Compound	Symmetry	System	Functional	Remark	Result
barium titanium vanadium oxide (BaTiV2O8)	C2/m, no. 12	neutral vanadium-on-Ti antisite, 48-atom simulation cell, with respect to the elemental phases	r²SCAN+D3(BJ)	-	defect formation energy 2.40 eV
C1 N2 O2 Y2	P63/mmc, no. 194	-	PBE0	-	calculated largest gap near EF 5.917 eV; calculated highest occupied to lowest unoccupied eigenvalue gap 5.917 eV
Ba-Zn-In compound Ba4Zn2In	R-3m, no. 166	(10-11) surface plane, slab thickness = 4.9 Å	BEEF-vdW	doubtful: it includes the strain energy of another functional's geometry	surface energy γ 0.39 J m-2
Pd6CuAg3Sb2	Cm	-	HSE06	doubtful: it relaxed to a cell whose proportions differ from the given one's by over 8%	calculated bandgap energy 0.00 eV
Mg1 S2 Te1 Zn2	Imm2, no. 44	(010) surface plane, slab thickness = 10.2 Å	HSE12	-	conduction band minimum below the vacuum level 3.31 eV
La2PoH4	R-3m	neutral Po vacancy, 49-atom cell, from the pure elements	N12	doubtful: it includes the strain energy of another functional's geometry	defect formation energy 2.87 eV
ordered Ta0.625Nb0.375C	R-3m, no. 166	point defect N_C (site 1 of 4), 12.5% N doping	r²SCAN+SOC	-	N(E) within ~0.4 eV of EF 0.323 states/eV per atom
ordered In0.625Ga0.375Se0.875S0.125	P1, no. 1	-	PBEsol0	-	calculated largest gap near EF 1.914 eV; calculated highest occupied to lowest unoccupied eigenvalue gap 1.914 eV